DFT results

According to HSE06 hybrid DFT, carbon dioxide (CO₂) (R32, #155) has a calculated Eg of 8.04 eV.
At the DFT (PBE) level, Mg₁₀TlAs (Amm2, #38) (remark: doubtful: it includes the strain energy of another functional's geometry) shows a heat of formation of -0.04 eV per atom.
At the DFT (PBEsol) level, vacancy-ordered double perovskite Rb2TeBr6 (Fm-3m) shows an atomic volume of 33.8 Å³ per atom.
At the SevenNet-0 (machine-learned potential) level, a nanosheet of vanadium disulfide (VS₂) (uniaxial strain of +3% in the sheet plane, transverse to the shortest primitive vector, no Poisson relaxation) shows a lowest zone-center optical phonon frequency (negative if imaginary) of 71.30 cm^-1.
According to DFT (PBE), Cu₂PbZrTe₄ (Pm, #6) (remark: doubtful: it includes the strain energy of another functional's geometry) has a heat of formation of -0.35 eV per atom.
At the revPBE level, Fe₃PdN (Pm-3m, #221) (with the lattice vectors of Fe₃NiN) shows a density of states within about 0.2 eV of the Fermi energy of 0.770 states/eV per atom, a near-EF spin polarization of -66.65 % and a largest on-site spin moment of 2.591 μ_B.
At the PBE+D3(BJ) level, β-NaFeO2-type magnesium silicon nitride (uniaxial [010] strain of +2.4%) shows an atomic volume of 10.6 Å³ per atom.
At the DFT (PBE) level, WGeSi (Amm2, #38) (uniaxial [010] strain of +2%) shows an atomic volume of 14.8 Å³ per atom.
At the DFT-LDA level, MnFe₂Ni₉ (Cmmm, #65) shows a net spin moment of 1.16 Bohr magnetons per atom.
Experimentally, unstrained InSe (rhombohedral, R3m) has a smallest direct gap of 1.35 eV. At the SCAN level, indium monoselenide (InSe) (R3m, #160) (+1.5% (0001) biaxial strain) shows a calculated smallest valence-to-conduction band gap at the same k-point of 0.315 eV.
According to DFT (PBEsol), CoAgCu (Imm2) (at 6 GPa) has a length of lattice vector a of 2.600 Å, a unit cell dimension b of 3.551 Å, a c of 8.098 Å, a ρ of 10.23 g/cm³, an avg. NN distance rNN of 2.535 Å and a smallest first-neighbour distance of copper of 2.502 Å.
At the PET-OMAD-S (machine-learned potential) level, HfTi3O8 (Cm) (-0.75% biaxial strain in the (001) plane) shows a total energy per atom referenced to zero strain of 1.404 meV atom⁻¹ and a mean in-plane normal stress in the tension-positive convention of -2.340 GPa.